{"formula": "BaScAs(101) surface", "sg": "#129", "case": "4.0 Å thick layer", "xc": "HSE06", "remark": "doubtful: it includes the strain energy of another functional's geometry", "surface energy [J/m^2]": 0.66}
{"formula": "La₂AgCu(100) surface", "sg": "#31", "case": "4.7 Å thick layer", "xc": "SevenNet-0 (machine-learned potential)", "surface energy [J/m^2]": 0.64}
{"formula": "SrS₃(100) surface", "sg": "#41", "case": "6.7 Å thick layer", "xc": "PET-OMat-S (machine-learned potential)", "surface energy [J/m^2]": 0.24}
{"formula": "Zr₂Ge(100) surface", "sg": "#129", "case": "9.8 Å thick layer", "xc": "BEEF-vdW", "surface energy [J/m^2]": 1.82}